Calculated properties

When nickel on the aluminum site in trigonal Ni₂Al₃ [P3̄m1, No. 164] (the 1a Al site) is calculated with RPBE + dilute-defect thermodynamics (remark: not checked against measurements), the low-temperature effective formation energy at exact stoichiometry is 2.52 eV.
When (cyclopentadienyl)tris(dimethylamido)hafnium adsorbed on a full inhibitor layer of acetylacetone (enol) (bound by Hacac → C5H7O2* + ½ H2; 2.5 per nm²) on clean Ru(0001) surface (1.57 nm² cell, gas at 10 Pa) is calculated with transition-state theory on r2SCAN+rVV10 (remark: not checked against measurements; with estimated vibrations), the log10 of the equilibrium fractional coverage by the intact molecule at 250 °C, ignoring reactions is -6.2.
We ran DFT-r2SCAN on interstitial nitrogen diffusion in orthorhombic TiSi₂ [Fddd, No. 70] (at the highest saddle for diffusion in three dimensions, N next to 2 Si and 2 Ti) (remark: rough, from a coarse k-mesh) and found that its trace of the relaxation volume tensor is 7.6 Å³.
We ran rev-vdW-DF2 on CH₃ adsorbed on the Si-terminated NbSi₂(101̄2) surface and found that its shortest C-Si distance (adsorbate C, surface Si) is 1.92 Å, its shortest C-Nb distance (adsorbate C, surface Nb) is 2.67 Å, its shortest H-Nb distance (adsorbate H, surface Nb) is 2.18 Å and its largest C-H bond length inside the adsorbate is 1.13 Å.
When *CH₃CHCH → *CH₃CCH + *H on TaSi₂(101̄2) (Si-terminated) is calculated with RPBE//rev-vdW-DF2 (remark: not checked against measurements), the ΔE_rxn (species adsorbed separately) is 0.10 eV.
When an O vacancy with added 2 F near the interface of SiO2 on the polar faces of GaN (0.7 Å into the amorphous SiO2 from interface 1, the Ga face, (0001), of GaN against SiO2) is calculated with DFT-HSE06 (remark: one site in one model; shallow levels aren't counted), the defect charge q stable over the whole GaN bandgap is 0.00 e.
We ran PBE0-D3(BJ)//ωB97X-D3(BJ) on the gas-phase dissociation Si(OSiH3) → Si + SiH3O (remark: not checked against measurements) and found that its bond dissociation energy D_0 is 5.06 eV.
We ran PBE0-D3(BJ)/SMD//B3LYP-D4 with no outer waters on the aqueous conversion of [NbO(C5H7O2)(OH)2(H2O)] (distorted octahedral, singlet, ligand bound by 2 carbonyl O) to [NbO(C5H7O2)(OH)2] (square pyramidal, singlet, ligand bound by 2 carbonyl O) (balanced by liquid water; ligand, in any protonation state: acetylacetonate) (remark: not checked against measurements) and found that its ΔG° at 25 °C is 5.1 kJ mol⁻¹.
We ran DFT-HSE06 on w-Zn₀.₆₇Mg₀.₃₃O:Sr with Sr at 8.33% of cation sites (stress-free, one quasi-random Zn28Mg16Sr4O48 cell) (remark: not checked against measurements) and found that its cell length a is 3.318 Å and its unit-cell edge c is 5.230 Å.
When the third TS of the aqueous Ti(OH)₃-OTi(OH)₃ + H₃PO₄ reaction (Ti-O bond-breaking pathway, cluster model of TiO₂) (3 further explicit waters, etchant at 1 mol/L, a path on which the metal first binds the new group; at this point: H transfer) is calculated with B3LYP-D4/C-PCM, the distance between the central Ti and the leaving O is 1.975 Å and the imaginary frequency magnitude is 747 cm^-1.
We ran HSE06 (partly with r2SCAN force constants) + T-matrix and Boltzmann transport on interstitial hydrogen in InP (charge -1, no free-carrier scattering, 1e20 defects/cm³) (remark: the same calculation in r2SCAN missed its lab check on dopants that give free carriers; the defect's scattering is probably a little low; rough, as an atom is too loosely held to be harmonic; rough, as it relaxed to another structure than r2SCAN's; that move may be an artifact of one k-point) and found that its relative lowering of the 300 K lattice thermal conductivity is 71 % and its additional thermal resistivity at room temperature is 34 m K/kW.
We ran optB88-vdW//r2SCAN+rVV10 on (cyclopentadienyl)indium adsorbed on bare TiN(100) (1.16 nm² cell) (remark: not checked against measurements; its electronic state is in doubt) and found that its non-dissociative adsorption energy (negative if bound) is -0.79 eV.
When the Rh(CO)₄* fragmentation step giving Rh(CO)₃* + CO* on an Rh(111) slab is calculated with harmonic transition-state theory on RPBE//rev-vdW-DF2 (remark: no saddle, as the path falls straight to the products), the common logarithm of the rate constant of the back reaction in s⁻¹ per site, at 300 °C and unit coverages is 10.1.
We ran DFT-r2SCAN on the Σ13 (431)[-111] symmetric tilt grain boundary in diamond-cubic C (remark: not checked against measurements) and found that its work of separation per unit area is 7.19 J m⁻².
When gaseous BiMe2 (name: dimethylbismuth) is calculated with r2SCAN-D4//ωB97X-D3(BJ), the ionization energy (adiabatic) is 7.26 eV.
We ran PBE0-D3(BJ)//ωB97X-D3(BJ) on gaseous TaEt (name: ethyltantalum) (remark: not checked against measurements) and found that its vertical ionization potential is 6.57 eV, its adiabatic ionisation potential (AIP) for forming the rearranged cation is 6.36 eV, its VEA is 0.57 eV, its adiabatic electron affinity is 0.65 eV and its vertical detachment energy (VDE) of the anion is 0.72 eV.
We ran RPBE on an Ag adatom at a close-packed step edge on Ag(100) (remark: the same calculation in r2SCAN+rVV10 missed its lab check on metal adatoms) and found that its adsorption energy at the step foot, relative to the free atom (negative = bound) is -1.818 eV.
We ran optB88-vdW//rev-vdW-DF2 on adsorbed CH₄ on the aluminum-terminated (001) surface of θ-phase CuAl₂ already carrying 8.2 CH₃ per square nanometer (1.46 nm² cell) (remark: the same calculation in rev-vdW-DF2 missed its lab check on clean surfaces) and found that its adsorption energy ΔE_ads (exothermic negative) is -0.18 eV and its ΔE_ads relative to the clean surface (positive = weaker adsorption) is -0.02 eV.
We ran ωB97M-V/SMD//B3LYP-D4 on the second intermediate in the aqueous cleavage of the Si-Si bond of Si(SiH3)F2-SiH3 (a cluster model of silicon) by NH3 (3 further explicit waters, etchant at 1 mol/L, associative path; at this point: with the bond broken and a new group on the center) and found that its intrinsic atomic orbital (IAO) charge on the Si center is 1.59 e and its leaving Si atom charge (IAO) is -0.27 e.
We ran ωB97M-V//ωB97X-D3(BJ) on the gas-phase dissociation MoO2(NMe2)2⁻ → MoO(NMe2)2⁻ + O (remark: not checked against measurements) and found that its ΔE of dissociation at 0 K is 6.85 eV.
When a free-standing (011) film of 8 cation layers cut from polar orthorhombic (Pca21) ZrO2 (polar axis c, with 1 × (Cl⁻ added on the positive face and H⁺ added on the negative face) per 38 Å² cell) is calculated with r2SCAN+rVV10 (remark: not checked against measurements), the effective coordination number in cation layer 7, counted from the positively polarized surface is 6.8 and the effective coordination number in cation layer 8, counted from the positively polarized surface is 5.3.
When the gas-phase dissociative electron attachment e⁻ + SiMeI2 → SiMeI + I⁻ is calculated with r2SCAN-D4//ωB97X-D3(BJ) (remark: not checked against measurements), the thermochemical reaction threshold ΔE(0 K) is -0.76 eV.
We ran transition-state theory on rev-vdW-DF2//r2SCAN+rVV10 (no better than guessing on published processes) on the initial uptake of tricarbonyl(trimethylenemethane)ruthenium after the inhibitor acetic acid (100 Pa; a full layer wherever it stays) on uncovered TiN(100) vs. amorphous Si₃N₄ functionalized with NH₂ at 4.3/nm² and NH at 4.3/nm² (precursor at 10 Pa) (remark: this method missed its lab check on sticking probabilities; first steps on ideal surfaces, not a film's selectivity; one patch of a glass that a learned potential made; the slab has a lower form; this approach missed its lab check on selectivity; uptake on Si3N4 is rough; uptake on TiN(100) may be too low) and found that its log₁₀(r(TiN(100))/r(Si₃N₄)), T = 150 °C is -23.3, its log₁₀(r(TiN(100))/r(Si₃N₄)), T = 250 °C is -19.3 and its log₁₀(r(TiN(100))/r(Si₃N₄)), T = 350 °C is -16.5.
When the mean spectrum of 8 random O atoms in amorphous InGaZnO_x (In/Ga/Zn molar ratio 5/1/3) (defect-free, quenched sample 4, 1 eV broadening, energy scale calibrated to ZnO's measured peak) is calculated with r2SCAN with half a core hole (remark: such values missed their lab check; a learned potential made the glass), the O K-edge onset energy (σ = 0.25 Mb) is 531.46 eV, the normalized first moment of the O K-edge XAS spectrum over 528–548 eV is 538.57 eV, the energy position of peak 1 of 2 in the O K-edge X-ray absorption near-edge structure is 534.2 eV and the energy of the 2nd of 2 peaks in the O K-edge XANES is 538.3 eV.
We ran harmonic transition-state theory on r2SCAN+rVV10//rev-vdW-DF2 on the reaction HCOOH* + F* → HCOO* + HF* on Mo(110) (remark: the same calculation in rev-vdW-DF2 missed its lab check on barriers) and found that its log10 of the forward reaction rate per site in s⁻¹ at unit coverages and 200 °C is 8.1, its log10 of the forward reaction rate per site in s⁻¹ at unit coverages and 300 °C is 9.3, its log10 of the forward reaction rate per site in s⁻¹ at unit coverages and 400 °C is 10.1 and its common logarithm of the rate constant of the back reaction in s⁻¹ per site, at 300 °C and unit coverages is 13.1.
We ran r2SCAN+rVV10 on the reaction SbH3(g) → SbH2* + H* (dissociative adsorption; SbH2 goes to the Ge atom and H to the Si atom) at the two atoms of one dimer (bare Si and bare Ge) on otherwise hydrogen-terminated Si(001) 2x1 surface (2.36 nm² cell) (remark: this method missed its lab check on barriers) and found that its ΔE‡ (from the adsorbed state) is 0.33 eV, its relative energy of the transition state (zero = separated reactants) is -0.52 eV and its reverse activation energy is 2.03 eV.
When amorphous Ga₂O₃ with one O atom replaced by N (at an O site originally bonded to Ga at 1.86 Å, Ga at 1.89 Å, Ga at 1.96 Å, Fermi level at the conduction band minimum, against ½N2 and ½O2) is calculated with DD-PBE0 (remark: a learned potential made the glass; not checked against measurements, and a related check on crystals missed; a single hole may be bound too weakly; one site in one model), the formation energy in charge state 0 is 4.53 eV.
When Ge-substituted In₂O₃ (Ia-3, 6.25% of the In sublattice, dopant concentration 1.9×10²¹ cm⁻³) (periodic array of neutral dopants, site beside 6 O, at the undoped r2SCAN lattice, site symmetry -3, no spin-orbit coupling) is calculated with TASK on r2SCAN geometries (remark: not checked against measurements; another form is close in energy, and other methods may prefer it), the penetration of the Fermi level into the conduction band is 1.618 eV.
When a C atom (bonded to 3 H and C; one of 4 alike) of intact adsorbed Zr(NEtMe)4 on bare MgO(100) (coverage 0.71 per nm²) is calculated with PBEsol ΔSCF on r2SCAN+rVV10 geometries (remark: its lab check passed, but had no case like this), the C 1s BE (vs. E_vac of the adsorbate-free surface, one-point calibration to experiment) is 289.27 eV.
We ran PBEsol on r2SCAN geometries on an interstitial Li atom in organosilicate glass (SiCOH) with 25% CH₂ bridges (Fermi level at mid-gap) (remark: not checked against measurements; the glass is a bond-switching model) and found that its preferred charge state is 1 e.
We ran DFT-r2SCAN on an O atom (bonded to 1 In and 2 Ga; 2.89 Å from the defect) at an O vacancy (charge +2; the missing O was bonded to 1 In, 1 Ga and 1 Zn; nearest metals In at 2.2 Å, Zn at 2.7 Å, Ga at 2.8 Å, Zn at 3.0 Å and Zn at 3.2 Å) in amorphous InGaZnO₄ with a low mass density of 5.24 g cm⁻³ (remark: such values missed their lab check; a learned potential made the glass) and found that its nuclear quadrupole coupling constant C_Q of ¹⁷O is 5.12 MHz and its asymmetry parameter η of the electric field gradient tensor is 0.70.
When interstitial Fe in β-Si3N4 [P63/m] (net spin 3 μB at charge -1 and 2 μB at charge -2, in a metastable form at charge -2) is calculated with DFT-HSE06 (remark: such values missed their lab check), the Franck–Condon shift dFC in charge state -1, from the geometry of charge state -2 is 0.91 eV, the S (q = -1, from the q = -2 geometry) is 25, the effective phonon frequency ħΩ for charge state -1 in the -1/-2 configuration coordinate diagram is 30 meV, the Franck–Condon shift dFC in charge state -2, from the geometry of charge state -1 is 0.66 eV, the S (q = -2, from the q = -1 geometry) is 17 and the effective phonon frequency ħΩ for charge state -2 in the -1/-2 configuration coordinate diagram is 29 meV.